Simulation summary

6L WSe₂ with layer sequence AbA–BcB–AbA–CaC–BcB–CaC (bottom to top), stacking order: bottom → top, anions: uppercase
functional: DFT (LDA)
remark: not checked against measurements
vertical distance between the adjacent surface atomic planes of layers 1 and 2, counted from the bottom: 3.076 angstrom
vertical distance between the adjacent surface atomic planes of layers 2 and 3, counted from the bottom: 3.086 angstrom
vertical distance between the adjacent surface atomic planes of layers 3 and 4, counted from the bottom: 3.088 angstrom
vertical distance between the adjacent surface atomic planes of layers 4 and 5, counted from the bottom: 3.087 angstrom
vertical distance between the adjacent surface atomic planes of layers 5 and 6, counted from the bottom: 3.078 angstrom

5-layer stack of H-MoTe2 in AbA BcB CaC BcB CaC stacking, stacking order: bottom → top, anions: uppercase
functional: optB86b-vdW
remark: not checked against measurements; sensitive to the choice of valence shells
vertical distance between the adjacent surface atomic planes of layers 1 and 2, counted from the bottom: 3.444 angstrom
vertical distance between the adjacent surface atomic planes of layers 2 and 3, counted from the bottom: 3.446 angstrom
vertical distance between the adjacent surface atomic planes of layers 3 and 4, counted from the bottom: 3.450 angstrom
vertical distance between the adjacent surface atomic planes of layers 4 and 5, counted from the bottom: 3.449 angstrom

a 6-layer stack of WS2 in AbA CaC AbA BcB AbA BcB stacking, sites lettered from the bottom, anions in capitals
functional: DFT (LDA)
remark: not checked against measurements
vertical distance between the adjacent surface atomic planes of layers 1 and 2, counted from the bottom: 2.935 angstrom
vertical distance between the adjacent surface atomic planes of layers 2 and 3, counted from the bottom: 2.943 angstrom
vertical distance between the adjacent surface atomic planes of layers 3 and 4, counted from the bottom: 2.943 angstrom
vertical distance between the adjacent surface atomic planes of layers 4 and 5, counted from the bottom: 2.943 angstrom
vertical distance between the adjacent surface atomic planes of layers 5 and 6, counted from the bottom: 2.935 angstrom